Relaxed structures from a DFT study of vanadium (V, which isn't a vacancy) on Zn's site in ZnS (F-43m)

They can include metastable forms and reference structures, such as a clean host or a free molecule. Learned potentials proposed many of the starting structures, and made any amorphous part.

A periodic cell (S128VZn127, net moment 3 μB), relaxed in DD-r2SCAN (18.4% exact exchange):
256
Lattice="-10.7866 10.7866 10.7866 10.7866 -10.7866 10.7866 10.7866 10.7866 -10.7866" pbc="T T T"
V 10.706 10.703 -10.702
Zn 10.789 8.038 -8.038
Zn 8.035 10.792 -8.036
S 9.426 6.707 -6.707
S 6.705 9.428 -6.706
Zn 5.391 5.392 -5.392
Zn 10.79 5.373 -5.372
Zn 8.083 8.084 -5.382
Zn 5.371 10.792 -5.372
Zn 10.784 10.785 -5.396
S 4.044 4.045 -4.045
S 9.436 4.033 -4.032
S 14.83 4.046 -4.046
S 6.736 6.737 -4.036
S 12.137 6.742 -4.044
S 4.031 9.437 -4.032
S 9.437 9.438 -4.046
S 6.74 12.138 -4.044
S 4.045 14.832 -4.046
Zn 5.399 2.7 -2.7
Zn 10.789 2.689 -2.689
Zn 16.178 2.698 -2.697
Zn 2.699 5.4 -2.7
Zn 8.091 5.392 -2.693
Zn 13.484 5.394 -2.695
Zn 5.391 8.092 -2.693
Zn 10.787 8.09 -2.698
Zn 2.688 10.79 -2.688
Zn 8.089 10.788 -2.698
Zn 5.393 13.485 -2.695
Zn 2.697 16.179 -2.698
S 4.054 1.354 -1.354
S 1.353 4.054 -1.353
S 9.437 1.344 -1.344
S 14.833 1.348 -1.347
S 6.743 4.046 -1.346
S 12.136 4.045 -1.347
S 4.045 6.744 -1.346
S 9.439 6.743 -1.348
S 1.343 9.438 -1.344
S 6.741 9.441 -1.348
S 4.043 12.137 -1.347
S 1.346 14.835 -1.347
Zn 5.392 0.002 -0.001
Zn 10.787 -0.002 0.002
Zn 16.181 -0.001 0.002
Zn 2.717 2.718 -0.012
Zn 8.089 2.696 0.002
Zn 13.484 2.696 0
Zn 0.001 5.393 -0.001
Zn 5.4 5.402 0
Zn 10.787 5.393 0
Zn 2.695 8.09 0.002
Zn 8.092 8.093 -0.001
Zn -0.003 10.788 0.002
Zn 5.392 10.788 0
Zn 10.784 10.785 -0.001
Zn 2.695 13.486 0.001
Zn -0.003 16.183 0.002
S 4.043 -1.346 1.347
S 9.437 -1.348 1.348
S 14.831 -1.349 1.349
S 6.741 1.349 1.35
S 12.135 1.348 1.348
S 1.383 1.383 1.342
S 17.53 1.35 1.348
S -1.348 4.043 1.347
S 9.438 4.046 1.349
S 14.831 4.046 1.348
S 1.347 6.741 1.349
S 6.746 6.747 1.35
S 12.134 6.743 1.348
S -1.349 9.438 1.348
S 4.044 9.439 1.349
S 9.438 9.439 1.349
S 1.347 12.137 1.348
S 6.741 12.135 1.348
S -1.35 14.833 1.349
S 4.044 14.832 1.348
S 1.349 17.533 1.347
S 4.057 4.058 1.351
S 20.094 -1.475 1.475
Zn 5.391 -2.694 2.695
Zn 10.787 -2.694 2.695
Zn 16.168 -2.702 2.703
Zn 2.703 0.014 2.695
Zn 8.089 0.001 2.697
Zn 13.483 0.001 2.697
Zn 0.013 2.703 2.695
Zn 5.395 2.7 2.697
Zn 10.786 2.696 2.696
Zn 16.179 2.699 2.696
Zn -2.695 5.392 2.695
Zn 2.699 5.396 2.697
Zn 8.091 5.395 2.697
Zn 13.482 5.394 2.696
Zn 0 8.09 2.697
Zn 5.394 8.092 2.697
Zn 10.786 8.091 2.697
Zn -2.695 10.788 2.694
Zn 2.695 10.787 2.696
Zn 8.089 10.787 2.697
Zn 0 13.485 2.697
Zn 5.393 13.484 2.696
Zn -2.704 16.169 2.703
Zn 2.697 16.181 2.695
S 4.044 -4.043 4.044
S 9.436 -4.04 4.04
S 1.349 -1.347 4.04
S 6.74 -1.348 4.044
S 12.134 -1.346 4.045
S -1.348 1.35 4.041
S 9.438 1.349 4.045
S 4.05 1.352 4.05
S 14.829 1.351 4.046
S -4.045 4.045 4.044
S 6.743 4.047 4.047
S 12.134 4.045 4.043
S 1.35 4.05 4.049
S -1.349 6.741 4.044
S 4.046 6.744 4.047
S 9.438 6.743 4.046
S -4.04 9.437 4.04
S 1.348 9.439 4.045
S 6.742 9.439 4.046
S -1.347 12.135 4.044
S 4.044 12.135 4.043
S 1.35 14.831 4.046
S 14.822 -4.05 4.05
S -4.051 14.823 4.05
Zn 5.392 -5.392 5.392
Zn 10.786 -5.386 5.387
Zn 2.697 -2.695 5.393
Zn 8.089 -2.695 5.392
Zn 13.478 -2.695 5.395
Zn 5.395 0 5.395
Zn 10.786 0.001 5.394
Zn -2.696 2.699 5.393
Zn 2.697 2.698 5.395
Zn 8.09 2.697 5.393
Zn 13.48 2.699 5.393
Zn -5.393 5.393 5.392
Zn -0.001 5.396 5.394
Zn 5.394 5.395 5.394
Zn 10.785 5.393 5.391
Zn -2.696 8.09 5.392
Zn 2.696 8.091 5.393
Zn 8.091 8.093 5.395
Zn -5.386 10.787 5.386
Zn 0 10.787 5.394
Zn 5.391 10.787 5.391
Zn -2.696 13.48 5.395
Zn 2.698 13.482 5.393
S 9.436 -6.73 6.73
S 6.74 -4.043 6.74
S 12.131 -4.043 6.741
S 4.044 -1.348 6.741
S 9.437 -1.347 6.742
S 1.346 1.347 6.739
S 6.743 1.348 6.742
S 12.133 1.351 6.743
S -1.349 4.046 6.741
S 4.045 4.046 6.742
S 9.438 4.046 6.742
S -4.043 6.741 6.74
S 1.347 6.744 6.742
S 6.742 6.743 6.742
S 12.137 6.738 6.737
S -6.729 9.436 6.729
S -1.349 9.438 6.741
S 4.044 9.439 6.741
S 9.439 9.44 6.744
S -4.043 12.133 6.741
S 1.349 12.134 6.743
S 6.737 12.138 6.737
Zn 10.797 -8.071 8.072
Zn 8.089 -5.391 8.087
Zn 5.393 -2.696 8.09
Zn 10.784 -2.696 8.091
Zn 2.695 0 8.088
Zn 8.09 0 8.091
Zn -0.001 2.696 8.088
Zn 5.393 2.695 8.088
Zn 10.785 2.699 8.091
Zn -2.697 5.394 8.09
Zn 2.694 5.394 8.088
Zn 8.09 5.394 8.089
Zn -5.392 8.09 8.087
Zn -0.001 8.091 8.091
Zn 5.392 8.091 8.088
Zn 10.8 8.092 8.084
Zn -8.069 10.799 8.069
Zn -2.697 10.785 8.091
Zn 2.697 10.787 8.091
Zn 8.091 10.8 8.085
S 9.443 -9.407 9.407
S 6.737 -6.737 9.436
S 4.044 -4.043 9.439
S 9.437 -4.045 9.439
S 1.347 -1.348 9.437
S 6.741 -1.348 9.438
S -1.349 1.348 9.437
S 4.043 1.347 9.436
S 9.438 1.35 9.439
S -4.044 4.045 9.439
S 1.346 4.044 9.436
S 6.74 4.044 9.436
S -6.737 6.737 9.435
S -1.349 6.742 9.438
S 4.043 6.741 9.436
S 9.438 6.746 9.437
S -9.404 9.445 9.404
S -4.046 9.438 9.439
S 1.349 9.439 9.439
S 6.744 9.439 9.437
Zn 8.091 -8.084 10.774
Zn 5.391 -5.391 10.787
Zn 2.695 -2.695 10.787
Zn 8.089 -2.697 10.786
Zn 5.392 0 10.786
Zn -2.696 2.696 10.787
Zn 2.688 2.689 10.784
Zn 8.089 2.698 10.786
Zn -5.391 5.392 10.787
Zn -0.001 5.393 10.786
Zn 5.371 5.372 10.782
Zn 8.035 8.037 10.781
Zn -8.084 8.092 10.773
Zn -2.698 8.09 10.786
Zn 2.697 8.09 10.786
S 6.742 -4.045 12.135
S 4.044 -1.348 12.135
S 1.343 1.344 12.136
S 6.741 1.349 12.133
S -1.349 4.045 12.135
S 4.031 4.032 12.136
S -4.046 6.743 12.135
S 1.347 6.743 12.133
S 6.705 6.707 12.146
Zn 5.394 -2.697 13.482
Zn 2.695 -0.002 13.483
Zn -0.003 2.696 13.484
Zn 5.391 2.693 13.482
Zn -2.698 5.395 13.482
Zn 2.692 5.392 13.482
S 4.046 -4.046 14.829
S 1.347 -1.349 14.832
S -1.35 1.348 14.832
S 4.045 1.346 14.83
S -4.047 4.047 14.83
S 1.345 4.046 14.83
Zn 2.699 -2.696 16.178
Zn 0.001 0.002 16.181
Zn -2.698 2.7 16.178
Zn 2.699 2.7 16.174
S 1.353 1.354 17.52

A periodic cell (S128VZn127, charge +1, net moment 2 μB), relaxed in r2SCAN:
256
Lattice="-10.7804 10.7804 10.7804 10.7804 -10.7804 10.7804 10.7804 10.7804 -10.7804" pbc="T T T"
S 9.442 9.442 -9.442
Zn 10.808 8.056 -8.056
Zn 8.056 10.809 -8.056
S 9.429 6.741 -6.741
S 6.74 9.43 -6.741
Zn 5.391 5.392 -5.391
Zn 10.782 5.387 -5.387
Zn 8.085 8.086 -5.381
Zn 5.386 10.782 -5.387
S 4.042 4.042 -4.042
S 9.431 4.044 -4.044
S 14.823 4.043 -4.043
S 6.737 6.738 -4.043
S 12.126 6.738 -4.042
S 4.044 9.431 -4.044
S 9.432 9.432 -4.039
S 6.737 12.126 -4.042
S 4.042 14.823 -4.043
Zn 5.401 2.702 -2.702
Zn 10.78 2.696 -2.696
Zn 16.161 2.695 -2.695
Zn 2.702 5.402 -2.702
Zn 8.086 5.392 -2.694
Zn 13.474 5.389 -2.693
Zn 5.391 8.087 -2.694
Zn 10.781 8.084 -2.689
Zn 2.696 10.78 -2.696
Zn 8.083 10.781 -2.689
Zn 5.388 13.475 -2.693
Zn 2.694 16.161 -2.695
S 4.049 1.347 -1.346
S 9.433 1.348 -1.348
S 14.818 1.348 -1.348
S 1.346 4.049 -1.346
S 6.738 4.043 -1.346
S 12.126 4.043 -1.348
S 4.042 6.738 -1.346
S 9.431 6.737 -1.346
S 1.348 9.434 -1.348
S 6.737 9.432 -1.346
S 4.043 12.127 -1.348
S 1.348 14.819 -1.348
V -0.001 0 0
Zn 5.409 0 0
Zn 10.78 0 0
Zn 16.151 0 0
Zn 2.723 2.724 -0.028
Zn 8.091 2.697 -0.001
Zn 13.469 2.697 0.001
Zn -0.001 5.409 0
Zn 5.393 5.393 -0.002
Zn 10.78 5.39 0
Zn 2.696 8.091 -0.001
Zn 8.084 8.084 0
Zn -0.001 10.781 0
Zn 5.39 10.781 0
Zn 2.696 13.47 0.001
Zn -0.001 16.152 0
S 4.049 -1.346 1.347
S 9.433 -1.348 1.348
S 14.818 -1.348 1.348
S 1.337 1.338 1.338
S 6.741 1.348 1.348
S 12.126 1.348 1.348
S 17.511 1.347 1.347
S -1.347 4.049 1.347
S 9.434 4.043 1.349
S 14.822 4.043 1.346
S 1.348 6.742 1.348
S 6.736 6.736 1.349
S 12.128 6.737 1.346
S -1.349 9.434 1.348
S 4.043 9.434 1.349
S 9.432 9.432 1.347
S 1.348 12.127 1.348
S 6.737 12.129 1.346
S -1.349 14.819 1.348
S 4.042 14.823 1.346
S 1.346 17.512 1.347
S 4.039 4.04 1.351
Zn 5.401 -2.702 2.702
Zn 10.78 -2.696 2.696
Zn 16.161 -2.695 2.695
Zn 2.723 -0.028 2.724
Zn 8.091 -0.001 2.697
Zn 13.469 0.001 2.697
Zn -0.029 2.724 2.724
Zn 5.399 2.695 2.695
Zn 10.78 2.696 2.696
Zn 16.159 2.702 2.702
Zn -2.703 5.402 2.703
Zn 2.694 5.4 2.695
Zn 8.086 5.389 2.694
Zn 13.473 5.392 2.694
Zn -0.001 8.091 2.697
Zn 5.388 8.086 2.694
Zn 10.779 8.084 2.689
Zn -2.697 10.78 2.696
Zn 2.696 10.781 2.696
Zn 8.083 10.78 2.689
Zn 0 13.47 2.697
Zn 5.391 13.474 2.694
Zn -2.695 16.161 2.695
Zn 2.702 16.159 2.702
S 4.042 -4.042 4.042
S 9.431 -4.044 4.044
S 14.823 -4.043 4.043
S 1.346 -1.346 4.049
S 6.738 -1.346 4.043
S 12.126 -1.348 4.043
S -1.347 1.347 4.049
S 9.434 1.348 4.043
S 14.822 1.346 4.043
S 4.039 1.351 4.04
S -4.043 4.042 4.042
S 1.35 4.04 4.04
S 6.737 4.043 4.043
S 12.129 4.044 4.044
S -1.346 6.738 4.043
S 4.042 6.738 4.043
S 9.434 6.738 4.042
S -4.045 9.431 4.044
S 1.348 9.434 4.043
S 6.737 9.435 4.042
S -1.349 12.127 4.043
S 4.044 12.13 4.044
S -4.043 14.823 4.043
S 1.345 14.823 4.043
Zn 5.391 -5.392 5.392
Zn 10.782 -5.387 5.387
Zn 2.702 -2.702 5.402
Zn 8.086 -2.694 5.392
Zn 13.474 -2.693 5.389
Zn -0.001 0 5.409
Zn 5.393 -0.002 5.393
Zn 10.78 0 5.39
Zn -2.703 2.702 5.402
Zn 2.694 2.695 5.4
Zn 8.086 2.694 5.389
Zn 13.473 2.694 5.392
Zn -5.392 5.392 5.392
Zn -0.003 5.393 5.393
Zn 5.388 5.389 5.389
Zn 10.778 5.387 5.387
Zn -2.695 8.087 5.392
Zn 2.693 8.086 5.389
Zn 8.077 8.078 5.379
Zn -5.388 10.782 5.387
Zn -0.001 10.78 5.39
Zn 5.386 10.778 5.387
Zn -2.694 13.475 5.389
Zn 2.694 13.474 5.392
S 9.429 -6.741 6.741
S 6.737 -4.043 6.738
S 12.126 -4.042 6.738
S 4.042 -1.346 6.739
S 9.431 -1.346 6.737
S 1.348 1.348 6.742
S 6.736 1.349 6.736
S 12.128 1.346 6.737
S -1.346 4.043 6.739
S 4.042 4.043 6.738
S 9.434 4.042 6.738
S -4.043 6.738 6.738
S 1.349 6.736 6.736
S 6.737 6.738 6.738
S 12.131 6.741 6.741
S -6.741 9.43 6.741
S -1.347 9.432 6.737
S 4.041 9.435 6.738
S 9.433 9.434 6.731
S -4.043 12.126 6.738
S 1.346 12.129 6.737
S 6.74 12.131 6.741
Zn 10.808 -8.056 8.056
Zn 8.085 -5.381 8.086
Zn 5.391 -2.694 8.087
Zn 10.781 -2.689 8.084
Zn 2.696 -0.001 8.091
Zn 8.084 0 8.084
Zn -0.001 2.697 8.091
Zn 5.388 2.694 8.086
Zn 10.779 2.689 8.084
Zn -2.695 5.392 8.087
Zn 2.693 5.389 8.086
Zn 8.077 5.379 8.078
Zn -5.382 8.086 8.086
Zn 0 8.084 8.084
Zn 5.378 8.078 8.078
Zn 10.751 8.056 8.056
Zn -8.057 10.809 8.056
Zn -2.69 10.781 8.084
Zn 2.688 10.78 8.084
Zn 8.056 10.752 8.056
S 9.442 -9.442 9.443
S 6.74 -6.741 9.43
S 4.044 -4.044 9.431
S 9.432 -4.039 9.432
S 1.348 -1.348 9.434
S 6.737 -1.346 9.432
S -1.349 1.348 9.434
S 4.043 1.348 9.434
S 9.432 1.347 9.432
S -4.045 4.044 9.431
S 1.348 4.043 9.434
S 6.737 4.042 9.435
S -6.741 6.741 9.43
S -1.347 6.737 9.432
S 4.041 6.738 9.435
S 9.433 6.731 9.434
S -9.443 9.443 9.443
S -4.039 9.432 9.432
S 1.346 9.432 9.432
S 6.731 9.434 9.434
Zn 8.056 -8.056 10.809
Zn 5.386 -5.387 10.783
Zn 2.696 -2.696 10.78
Zn 8.083 -2.689 10.781
Zn -0.001 0 10.781
Zn 5.39 0 10.781
Zn -2.697 2.696 10.78
Zn 2.696 2.696 10.781
Zn 8.083 2.689 10.78
Zn -5.388 5.387 10.783
Zn -0.001 5.39 10.781
Zn 5.387 5.387 10.779
Zn -8.057 8.056 10.809
Zn -2.69 8.084 10.781
Zn 2.688 8.084 10.78
Zn 8.056 8.056 10.752
S 6.737 -4.042 12.126
S 4.043 -1.348 12.127
S 1.348 1.348 12.127
S 6.737 1.346 12.129
S -1.349 4.043 12.127
S 4.044 4.044 12.13
S -4.043 6.738 12.126
S 1.346 6.737 12.129
S 6.74 6.741 12.131
Zn 5.388 -2.693 13.475
Zn 2.696 0.001 13.47
Zn 0 2.697 13.47
Zn 5.391 2.694 13.474
Zn -2.694 5.389 13.475
Zn 2.694 5.392 13.474
S 4.042 -4.043 14.823
S 1.348 -1.348 14.819
S -1.349 1.348 14.819
S 4.042 1.346 14.823
S -4.043 4.043 14.823
S 1.345 4.043 14.823
Zn 2.694 -2.695 16.162
Zn -0.001 0 16.152
Zn -2.695 2.695 16.162
Zn 2.702 2.702 16.159
S 1.346 1.347 17.512

A periodic cell (S128VZn127, net moment 3 μB), relaxed in r2SCAN:
256
Lattice="-10.7804 10.7804 10.7804 10.7804 -10.7804 10.7804 10.7804 10.7804 -10.7804" pbc="T T T"
V 10.688 10.69 -10.689
S 9.308 9.31 -9.309
Zn 10.787 8.034 -8.034
Zn 8.033 10.788 -8.034
S 9.422 6.705 -6.704
S 6.704 9.423 -6.704
Zn 5.388 5.389 -5.389
Zn 10.784 5.37 -5.37
Zn 8.079 8.08 -5.38
Zn 5.369 10.786 -5.37
Zn 10.778 10.779 -5.392
S 4.042 4.043 -4.043
S 9.431 4.031 -4.03
S 14.823 4.043 -4.043
S 6.732 6.733 -4.035
S 12.13 6.737 -4.041
S 4.03 9.432 -4.03
S 9.431 9.433 -4.043
S 6.736 12.131 -4.041
S 4.042 14.824 -4.043
Zn 5.395 2.698 -2.698
Zn 10.782 2.688 -2.687
Zn 16.17 2.696 -2.695
Zn 2.697 5.397 -2.698
Zn 8.086 5.389 -2.691
Zn 13.477 5.39 -2.693
Zn 5.388 8.087 -2.691
Zn 10.781 8.085 -2.696
Zn 2.687 10.783 -2.687
Zn 8.084 10.782 -2.696
Zn 5.389 13.478 -2.693
Zn 2.695 16.171 -2.695
S 4.051 1.353 -1.353
S 1.352 4.052 -1.353
S 9.432 1.344 -1.343
S 14.825 1.347 -1.346
S 6.739 4.044 -1.345
S 12.129 4.042 -1.346
S 4.043 6.74 -1.345
S 9.434 6.739 -1.348
S 1.343 9.433 -1.343
S 6.738 9.435 -1.347
S 4.041 12.13 -1.346
S 1.346 14.826 -1.346
Zn 5.389 0.002 -0.002
Zn 10.781 -0.001 0.002
Zn 16.171 -0.002 0.002
Zn 2.712 2.713 -0.011
Zn 8.085 2.695 0.002
Zn 13.476 2.695 0
Zn 0.001 5.39 -0.002
Zn 5.396 5.397 0
Zn 10.781 5.39 0
Zn 2.694 8.086 0.002
Zn 8.087 8.088 -0.001
Zn -0.003 10.782 0.002
Zn 5.389 10.782 0
Zn 10.778 10.779 -0.001
Zn 2.693 13.478 0.001
Zn -0.003 16.173 0.002
S 4.04 -1.345 1.346
S 9.432 -1.347 1.347
S 14.823 -1.348 1.348
S 6.737 1.348 1.349
S 12.128 1.348 1.348
S 17.521 1.349 1.346
S 1.368 1.369 1.326
S -1.346 4.041 1.346
S 9.433 4.043 1.348
S 14.823 4.043 1.347
S 4.053 4.054 1.349
S 1.347 6.738 1.349
S 6.742 6.743 1.349
S 12.127 6.739 1.347
S -1.348 9.433 1.347
S 4.042 9.434 1.348
S 9.432 9.434 1.348
S 1.347 12.129 1.348
S 6.737 12.129 1.347
S -1.349 14.824 1.348
S 4.042 14.824 1.347
S 1.348 17.522 1.346
Zn 5.387 -2.692 2.693
Zn 10.781 -2.693 2.693
Zn 16.16 -2.7 2.701
Zn 2.695 0.014 2.688
Zn 8.084 0.001 2.695
Zn 13.476 0.001 2.696
Zn 0.013 2.696 2.688
Zn 5.391 2.698 2.695
Zn 10.78 2.696 2.695
Zn 16.17 2.697 2.694
Zn -2.693 5.388 2.693
Zn 2.697 5.392 2.695
Zn 8.086 5.392 2.696
Zn 13.475 5.391 2.694
Zn 0 8.086 2.695
Zn 5.391 8.087 2.696
Zn 10.78 8.086 2.695
Zn -2.694 10.782 2.693
Zn 2.694 10.781 2.695
Zn 8.085 10.781 2.695
Zn 0 13.477 2.696
Zn 5.39 13.476 2.694
Zn -2.701 16.161 2.701
Zn 2.696 16.171 2.694
S 4.042 -4.041 4.042
S 9.431 -4.038 4.038
S 14.814 -4.047 4.048
S 1.348 -1.346 4.039
S 6.736 -1.347 4.041
S 12.127 -1.345 4.042
S -1.347 1.349 4.039
S 4.043 1.35 4.043
S 9.433 1.348 4.042
S 14.821 1.351 4.044
S -4.042 4.043 4.042
S 1.349 4.044 4.043
S 6.739 4.044 4.044
S 12.127 4.044 4.042
S -1.348 6.737 4.041
S 4.043 6.74 4.044
S 9.433 6.74 4.044
S -4.039 9.432 4.038
S 1.347 9.434 4.042
S 6.738 9.434 4.044
S -1.347 12.128 4.042
S 4.043 12.128 4.042
S -4.048 14.815 4.048
S 1.35 14.822 4.044
Zn 5.389 -5.389 5.389
Zn 10.779 -5.383 5.384
Zn 2.696 -2.693 5.39
Zn 8.084 -2.693 5.389
Zn 13.471 -2.694 5.392
Zn 5.39 0 5.389
Zn 10.78 0.001 5.391
Zn -2.695 2.697 5.39
Zn 2.695 2.696 5.39
Zn 8.085 2.696 5.39
Zn 13.473 2.698 5.391
Zn -5.39 5.39 5.389
Zn -0.001 5.391 5.389
Zn 5.39 5.391 5.39
Zn 10.78 5.392 5.39
Zn -2.695 8.085 5.389
Zn 2.694 8.086 5.39
Zn 8.087 8.088 5.392
Zn -5.384 10.78 5.384
Zn 0 10.781 5.391
Zn 5.391 10.781 5.39
Zn -2.695 13.472 5.392
Zn 2.697 13.474 5.391
S 9.43 -6.727 6.727
S 6.736 -4.041 6.737
S 12.125 -4.04 6.737
S 4.042 -1.347 6.737
S 9.432 -1.347 6.737
S 1.346 1.347 6.735
S 6.738 1.347 6.737
S 12.126 1.35 6.739
S -1.348 4.043 6.737
S 4.042 4.043 6.737
S 9.433 4.043 6.738
S -4.042 6.737 6.737
S 1.346 6.739 6.737
S 6.738 6.739 6.738
S 12.129 6.738 6.737
S -6.728 9.432 6.727
S -1.348 9.433 6.737
S 4.042 9.434 6.737
S 9.434 9.435 6.74
S -4.041 12.126 6.737
S 1.349 12.127 6.739
S 6.737 12.13 6.737
Zn 10.791 -8.067 8.068
Zn 8.085 -5.388 8.083
Zn 5.39 -2.694 8.085
Zn 10.778 -2.695 8.086
Zn 2.693 0 8.084
Zn 8.085 0.001 8.085
Zn -0.001 2.695 8.084
Zn 5.389 2.694 8.083
Zn 10.779 2.697 8.086
Zn -2.695 5.391 8.085
Zn 2.693 5.39 8.083
Zn 8.086 5.391 8.084
Zn -5.389 8.086 8.083
Zn 0 8.086 8.085
Zn 5.39 8.087 8.084
Zn 10.793 8.093 8.085
Zn -8.069 10.792 8.068
Zn -2.696 10.779 8.086
Zn 2.696 10.78 8.086
Zn 8.092 10.794 8.085
S 9.453 -9.411 9.412
S 6.737 -6.736 9.431
S 4.043 -4.042 9.434
S 9.431 -4.043 9.433
S 1.347 -1.347 9.432
S 6.737 -1.347 9.433
S -1.349 1.348 9.432
S 4.041 1.347 9.431
S 9.432 1.349 9.433
S -4.043 4.044 9.434
S 1.346 4.042 9.431
S 6.736 4.042 9.43
S -6.737 6.738 9.431
S -1.348 6.738 9.433
S 4.041 6.737 9.43
S 9.433 6.742 9.432
S -4.044 9.432 9.433
S 1.348 9.433 9.433
S 6.74 9.435 9.432
S -9.413 9.455 9.412
Zn 8.092 -8.084 10.767
Zn 5.391 -5.389 10.781
Zn 2.694 -2.694 10.78
Zn 8.085 -2.695 10.78
Zn 5.389 0 10.78
Zn -2.696 2.696 10.78
Zn 2.687 2.688 10.778
Zn 8.084 2.696 10.78
Zn -5.39 5.392 10.781
Zn -0.001 5.39 10.78
Zn 5.369 5.37 10.776
Zn 8.033 8.034 10.773
Zn -8.085 8.093 10.767
Zn -2.696 8.086 10.78
Zn 2.695 8.085 10.779
S 6.738 -4.043 12.128
S 4.042 -1.348 12.127
S 1.343 1.344 12.129
S 6.738 1.348 12.126
S -1.349 4.043 12.128
S 4.03 4.031 12.129
S -4.044 6.74 12.128
S 1.347 6.739 12.126
S 6.704 6.705 12.138
Zn 5.391 -2.695 13.474
Zn 2.694 -0.001 13.476
Zn -0.003 2.695 13.476
Zn 5.388 2.692 13.474
Zn -2.696 5.392 13.474
Zn 2.691 5.389 13.475
S 4.043 -4.043 14.821
S 1.347 -1.348 14.824
S -1.349 1.348 14.824
S 4.043 1.345 14.821
S -4.044 4.044 14.822
S 1.344 4.044 14.821
Zn 2.697 -2.694 16.169
Zn 0.001 0.002 16.172
Zn -2.696 2.698 16.169
Zn 2.697 2.698 16.165
S 1.352 1.353 17.51
